Computed values

hybrid DFT (HSE06) predicts that monoclinic tin telluride (Sn$_{5}$Te$_{6}$) (C2/m, #12) (remark: doubtful: it includes the strain energy of another functional's geometry) has a formation energy per atom of -0.22 eV atom⁻¹. hybrid DFT (HSE06) gives neutral $\mathrm{Ni_{Ti}}$ (9-fold site) in monoclinic hafnium titanium nickel silicide (HfTi$_{2}$Ni$_{2}$Si$_{3}$) (Pm, #6) (pure-element reservoirs, 32-atom supercell) (remark: doubtful: it includes the strain energy of another functional's geometry) an E$_{f}$ of 0.77 eV. hybrid DFT (HSE06) gives the (0001) face of trigonal Rh$_{2}$In$_{3}$ intermetallic (P-3m1, #164) (21.9-Å-thick slab) a work function Φ of 4.21 eV. hybrid DFT (HSE06) predicts that the (0001) surface of Pt7Au2 (P-31m) (13.7 Å film) has a computed band-gap energy of 0.00 eV. DFT (r2SCAN) gives $\mathrm{Nb_{Mo}}$ (site 6 of 7) in orthorhombic Ti$_{3}$Mo$_{13}$ intermetallic (Amm2, #38) (1 out of 26) a DOS near E$_{F}$ (about ±0.4 eV) of 0.627 states/eV per atom. hybrid DFT (HSE06) gives orthorhombic K$_{2}$Rb$_{3}$AuO$_{2}$Te (Pmm2, #25) a Debye characteristic temperature from elastic data of 167.4 K. DFT (r2SCAN) gives neutral $\mathrm{Au_{Ag}}$ in triclinic Au$_{5}$Ag$_{2}$ intermetallic (P-1, #2) (supercell size: 28 atoms, chemical potential limit: Ag-rich) an E$_{f}$ of 0.22 eV. DFT (LDA) predicts that Au4AgGa (P2/m) has a DOS near E$_{F}$ (about ±0.4 eV) of 0.298 states/eV per atom. DFT (r2SCAN) gives tetragonal LaYBC$_{2}$ (I4mm, #107) a length of lattice vector a of 3.798 Å and a cell length c of 11.05 Å. DFT (r2SCAN) predicts that orthorhombic IrAsTe (Pca2$_{1}$, #29) (remark: doubtful: two programs disagree under PBEsol) has a formation energy per atom of -0.52 eV atom⁻¹. DFT (r2SCAN) gives $\mathrm{Si_{P}}$ (site 5 of 5) in triclinic Ga$_{5}$AlP$_{5}$As (P1, #1) (1 out of 10) a substitutional energy of 1.63 eV. PET-OMAD-S (machine-learned potential) predicts that tetragonal titanium gallium nitride (Ti$_{6}$Ga$_{2}$N) (P4/mmm, #123) has a volume of 14.4 Å3/atom. r²SCAN+D3(BJ) predicts that trigonal TaWSSe$_{3}$ (P-3m1, #164) has a DOS near E$_{F}$ (about ±0.4 eV) of 0.321 states/eV per atom. r²SCAN+rVV10 gives neutral $\mathrm{Co_{Se}}$ in monoclinic Co$_{3}$C$_{2}$Se$_{2}$O$_{10}$ (C2/m, #12) (simulation box of 34 atoms) a total magnetization of the cell of 21.01 Bohr magnetons and a largest single-site spin moment (m$_{max}$) of 2.639 Bohr magnetons. DFT (r2SCAN) gives the (110) face of tetragonal Ti$_{4}$TaRu$_{3}$Al$_{2}$ intermetallic (P4mm, #99) (4.3-Å-thick slab) a work function Φ of 4.29 eV. HSE06+D3(BJ) predicts that neutral $\mathrm{V_{Se}}$ in orthorhombic WMo$_{3}$S$_{6}$Se$_{2}$ (Imm2, #44) (simulation box of 24 atoms) has a computed max. energy gap near E$_{F}$ of 0.903 eV and a computed energy of the lowest unoccupied state relative to the highest occupied state of 0.903 eV.